When a surface Zn atom (bonded to 3 O, and to N of the adsorbate; 1.5 Å below the adsorbate-free surface's top heavy atom) beside intact adsorbed Zr(NMe2)4 on bare non-crystalline InGaZnO4 (areal coverage of 0.86 per square nanometer) is calculated with PBEsol ΔSCF on r2SCAN+rVV10 geometries (remark: its lab check passed, but had no case like this; one small patch, and a learned potential made the glass; partly dissociated, with a bond stretched by over 18%), the Zn 2p3/2 chemical shift referenced to the substrate's own Zn 2p3/2 line is 0.28 eV.